Computed values

Compound	Symmetry	Method	Result
rhombohedral MoCl₃ (molybdenum chloride)	R3̄	r²SCAN+rVV10	calculated E_g^dir 2.47 eV
trigonal Ba₂ZrTiS₆ (barium zirconium titanium sulfide)	P3m1	r²SCAN+rVV10	V/N 24 Å^3/atom